crystal & case & functional & result \\
\hline
Ni(CH$_2$CHCH$_2$)$_2$ on Si-terminated NiSi$_2$(111) & - & rev-vdW-DF2 & shortest Ni-Si distance (adsorbate Ni, surface Si) 2.32 angstrom; shortest bond from adsorbate Ni to surface Ni 2.54 angstrom; shortest C-Si distance (adsorbate C, surface Si) 1.92 angstrom; max. Ni-C bond length (adsorbate) 2.23 angstrom; longest intra-adsorbate C-C bond length 1.50 angstrom \\
Ni(acac)2 adsorbed on Ni/Si-terminated NiSi(111) precovered with 2.6 H per nm² & 1.54 nm² cell, acac: acetylacetonate & rev-vdW-DF2 & shortest Ni-Si distance (adsorbate Ni, surface Si) 2.37 angstrom; shortest C-Si distance (adsorbate C, surface Si) 2.05 angstrom; shortest O-Si distance (adsorbate O, surface Si) 1.73 angstrom; longest intra-adsorbate C-C bond length 1.53 angstrom; max. Ni-O bond length (adsorbate) 2.13 angstrom; max. C-O bond length (adsorbate) 1.46 angstrom \\